crystal	symmetry	theory	result
InSn2Se3 (indium tin selenide)	Immm, no. 71	r²SCAN+rVV10	colour parameter L* 80; a* 0.00; b* coordinate in CIELAB colour space -2; chroma C* 2
Sc3Ta2WC6 (scandium tantalum tungsten carbide)	C2/m, no. 12	DFT (r2SCAN)	single-crystal elastic constant C11 527 GPa; single-crystal elastic constant C12 121 GPa; single-crystal elastic constant C13 124 GPa; single-crystal elastic constant C22 527 GPa; single-crystal elastic constant C23 125 GPa; single-crystal elastic constant C33 491 GPa
CuAuNb2S4 (copper gold niobium sulfide)	P-3m1, no. 164	DFT (r2SCAN)	electron density-of-states effective mass 0.98 m_e; conduction-band effective DOS at 300 K 2.4e+19 per cm³; energy distance from the lowest conduction band to the next 1.32 eV; hole effective mass mp* 0.66 m_e; valence band DOS mass 2.6 m_e; Nv at 300 K 1e+20 per cm³
Bi2NiRuO8 (bismuth nickel ruthenium oxide)	Cmmm, no. 65	r²SCAN+U	effective electron mass in the c direction 0.97 m_e; electron effective mass along b 1.2 m_e; a-axis electron effective mass 6.2 m_e
Li(H2Se)(SeH)	C2/m, no. 12	r²SCAN+rVV10 shifted to the HSE06 gap	index of refraction at 589 nm for light polarized 14° from the c-axis 1.76; RI at 589 nm (vibration direction 34° from a) 1.99; refractive index at 589 nm for light polarized along b 2.00
intermetallic Ca6Zn5In	Cmmm, no. 65	DFT (r2SCAN)	mean atoms-in-molecules (AIM) basin volume for Ca 15.5 Å3; mean atoms-in-molecules (AIM) basin volume for Zn 33.6 Å3; mean atoms-in-molecules (AIM) basin volume for In 40.4 Å3
CrNb2Te2Se4	P1, no. 1	r²SCAN+rVV10	Fermi-level density of states g(EF) in the presence of SOC 0.55 per eV per atom
K4TlLa3S8 (potassium thallium lanthanum sulfide)	R-3m, no. 166	r²SCAN+rVV10	energy separation between the two highest valence bands 0.00 eV